Sn-for-Ti substitution in amorphous Ti₄₂Si₈N₅₀, averaged over sites; PBEsol on r2SCAN geometries (remark: not checked against measurements; a learned potential made the glass; some hops differ from the host atom's; other atoms move most in some hops; sites were chosen for an easy hop of the host's atom); vacancy-hop activation energy relative to Ti self-diffusion (migration barrier difference minus binding energy): -1.11 eV
Ru on Ti's site in amorphous Ru50Ti50, mean over sites; RPBE on r2SCAN geometries (remark: the same calculation in r2SCAN missed its lab check; a learned potential made the glass; only 1 site gave a value; sites were chosen for an easy hop of the host's atom); vacancy-hop activation energy relative to Ti self-diffusion (migration barrier difference minus binding energy): 0.28 eV
Cu-for-Ti substitution in amorphous Ti₄₂Si₈N₅₀, averaged over sites; r2SCAN (remark: not checked against measurements; a learned potential made the glass; other atoms move most in some hops; some hops end in hardly any well; some hops differ from the host atom's; sites were chosen for an easy hop of the host's atom); vacancy-hop activation energy relative to Ti self-diffusion (migration barrier difference minus binding energy): -0.74 eV
Au-for-Ti substitution in amorphous Ti₄₂Si₈N₅₀, averaged over sites; PBEsol on r2SCAN geometries (remark: not checked against measurements; a learned potential made the glass; some hops differ from the host atom's; some hops don't start from their lowest state; other atoms move most in some hops; sites were chosen for an easy hop of the host's atom); vacancy-hop activation energy relative to Ti self-diffusion (migration barrier difference minus binding energy): -0.78 eV
Ru-for-Ti substitution in amorphous TiN, averaged over sites; r2SCAN (remark: not checked against measurements; a learned potential made the glass; the electronic state varies in some hops; only 2 sites gave a value; sites were chosen for an easy hop of the host's atom); vacancy-hop activation energy relative to Ti self-diffusion (migration barrier difference minus binding energy): 0.24 eV
Zn-for-Ti substitution in amorphous Ti₄₂C₁₇N₄₁, averaged over sites; r2SCAN (remark: not checked against measurements; a learned potential made the glass; some hops end in hardly any well; other atoms move most in some hops; some hops differ from the host atom's; sites were chosen for an easy hop of the host's atom); vacancy-hop activation energy relative to Ti self-diffusion (migration barrier difference minus binding energy): -1.31 eV